First-principles data

* monoclinic strontium zinc tungstate: r2SCAN+rVV10 crystal density 6.99 g/cm³, energy relative to competing phases -19 meV per atom, cohesive energy 5.88 eV/atom
* PbTm₂S₄ (lead thulium sulfide) (Pnma): r2SCAN crystal density 6.71 g/cm³, energy relative to competing phases -9 meV per atom
* zirconium triselenide (ZrSe₃) (P2₁/m): r2SCAN+D4 crystal density 5.59 g/cm³
* Sr₆NbO₈ (strontium niobium oxide) (Fm3̄m): r2SCAN crystal density 4.81 g/cm³, energy relative to competing phases 65 meV per atom, cohesive energy 5.62 eV/atom
* NaCl-type strontium oxide: r2SCAN crystal density 5.01 g/cm³, cohesive energy 5.29 eV/atom; vs measured: density 5.1 g/cm³ (cubic, 298 K), cohesive energy 1002 kJ/mol (atomization energy of the solid, per formula unit)
* LaGdO₂ (lanthanum gadolinium oxide) (R3̄m): HSE06 crystal density 8.57 g/cm³, energy relative to competing phases 102 meV per atom
* LiLa(CN₂)₂ (P2₁/m): r2SCAN+rVV10 crystal density 3.71 g/cm³, energy relative to competing phases -13 meV per atom, cohesive energy 5.97 eV/atom
* ErNiSi₃ (erbium nickel silicide) (Cmmm): r2SCAN crystal density 6.47 g/cm³, energy relative to competing phases -16 meV per atom, D(EF) 0.24 per eV per atom